Compound & Space group & System & Functional & Remark & Result \\
\hline
Ag8Al3 & C2/m & - & rev-vdW-DF2 & doubtful: it includes the strain energy of another functional's geometry & ΔEf -0.07 eV per atom \\
CsNiBr3 & P6_3/mmc & (11-20) surface plane, 7.4 Å film & r2SCAN+rVV10 & doubtful: it includes the strain energy of another functional's geometry & surface energy 0.24 J m⁻² \\
Rh3Ni3Cu2Al8 & P4/mmm & neutral Rh on the Al site (14-fold site), 32-atom cell, from the pure elements & HSE06 & doubtful: it includes the strain energy of another functional's geometry & energy of formation 1.39 eV \\
V6MoAl & Pm-3 & In-on-Al substitution, 1 in 4 & r²SCAN & - & N(E) within ~0.4 eV of EF 1.006 states/eV per atom \\